Calculated properties

1. BaSiGe (space group Amm2, No. 38): RPA@r2SCAN (remark: doubtful: it includes the strain energy of another functional's geometry) enthalpy of mixing ΔH_mix from the P6/mmm end members BaSi2 and BaGe2 17.95 meV per atom
2. ordered BaSi0.5Ge1.5 (space group Imm2, No. 44): GGA-PBEsol (remark: doubtful: the cell and its end members may not have kept one structure) enthalpy of mixing ΔH_mix from the P6/mmm end members BaSi2 and BaGe2 11.12 meV per atom